Simulation summary

* Mn3NiCu2Al6 (P2/m, monoclinic), pressurized to 4.5 GPa: DFT-PBE magnetic moment per atom 0.5 Bohr magnetons per atom
* CdMnAsCl (P-6m2): PBE+D3(BJ) magnetic moment per atom 1.2 Bohr magnetons per atom
* Fe4CdB4Pb (Cmmm, orthorhombic): DFT (r2SCAN) magnetic moment per atom 0.7 Bohr magnetons per atom
* CaCu5-type LaNi5 (P6/mmm), +0.5% biaxial strain in the (0001) plane: DFT (LDA) magnetic moment per atom 0.2 Bohr magnetons per atom
* Ba2CuTeO6 (I4/m), on the lattice of Sr2CuTeO6: DFT (LDA) magnetic moment per atom 0.1 Bohr magnetons per atom
* Mn6ZnPbC2 (P4/mmm, tetragonal), using the Mn6ZnGaC2 cell parameters: WC magnetic moment per atom 0.8 Bohr magnetons per atom
* Cr2AgTe4 (Fd-3m, cubic), under biaxial strain of -0.5% in the (001) plane: DFT-PBEsol magnetic moment per atom 0.8 Bohr magnetons per atom
* MgCoO2 (Pmn21): LAK magnetic moment per atom 0.8 Bohr magnetons per atom